Task: estimate the transition-state theory on r2SCAN+rVV10 result for the reaction Hf(NMe2)4 → Hf(NMe2)3* + NMe2* (Hf(NMe2)4 = tetrakis(dimethylamido)hafnium) at a full inhibitor layer of benzenethiol (bound by PhSH → C6H5S* + ½ H2; 1.9 per nm²) on pristine Ru(0001) (1.57 nm² cell, gas at 10 Pa) (remark: not checked against measurements; an unconfirmed saddle; the inhibitors move aside, over an unknown barrier; the product can fall back, so it assumes a further step that takes 1 s; with estimated vibrations).
Answer: base-10 logarithm of the per-site net rate in s⁻¹ at 150 °C, assuming no competing reactions -17.7, base-10 logarithm of the per-site net rate in s⁻¹ at 250 °C, assuming no competing reactions -18.1 and base-10 logarithm of the per-site net rate in s⁻¹ at 350 °C, assuming no competing reactions -18.4

Q: What does transition-state theory on r2SCAN+rVV10 give for the reaction MoO2Cl2 → MoO2Cl* + Cl* at a full inhibitor layer of pyridine (bound by pyridine → C5H4N* + ½ H2; 5.2 per nm²) on pristine cubic TaN(100), distorted (1.54 nm² cell, gas at 10 Pa) (remark: not checked against measurements; the adsorbed precursor is ionized, so this holds only at about one per cell; the ideal slab's distortion is peculiar to this cell; the product can fall back, so it assumes a further step that takes 1 s; the reference layer relaxed to a lower form; with estimated vibrations)?
A: The base-10 logarithm of the per-site net rate in s⁻¹ at 250 °C, assuming no competing reactions is -18.1, the base-10 logarithm of the per-site net rate in s⁻¹ at 400 °C, assuming no competing reactions is -17.3 and the base-10 logarithm of the per-site net rate in s⁻¹ at 550 °C, assuming no competing reactions is -16.8.